Computed values

compound & space group & system & theory & result \\
\hline
Pt₃Ge₂ & #63 & Re_Pt defect (10-fold site), doped with 16.7% rhenium & r2SCAN & DOS within ~0.4 eV of EF 0.454 states/eV per atom \\
Ta₄Al₅ & #139 & - & r2SCAN & DOS within ~0.4 eV of EF 0.382 states/eV per atom \\
Mg₂TiPd₉ & #123 & Sc_Ti defect, 1 of 4 replaced & HSE06 & DOS within ~0.4 eV of EF 0.592 states/eV per atom \\
FeAl₂B₂ & #127 & - & PBEsol & DOS within ~0.4 eV of EF 0.382 states/eV per atom; largest on-site spin moment 0.001 Bohr magnetons; spin polarization near EF 0.26 % \\